Simulation summary

Compound; Symmetry; Case; Method; Remark; Result
AlN; -; Al vacancy, net charge -3 e; r2SCAN meta-GGA; such values missed their lab check; "N 1s core-electron binding energy shift ΔCEBE referenced to defect-free bulk (initial-state model, mean of 3 atoms at a distance of 2.1 Å from the defect centre) -2.98 eV; initial-state N 1s core-level shift ΔE_B with respect to the perfect crystal for the atom at 2.4 Å from the defect centre -2.55 eV"
beta-Si3N4; P63/m; O on N's site next to interstitial O, charge -1, on the N site with 3 Si at 1.73 Å; r2SCAN meta-GGA; such values missed their lab check; "initial-state N 1s core-level shift ΔE_B with respect to the perfect crystal for the atom at 5.0 Å from the defect centre -0.42 eV; initial-state N 1s core-level shift ΔE_B with respect to the perfect crystal for the atom at 5.5 Å from the defect centre -0.90 eV"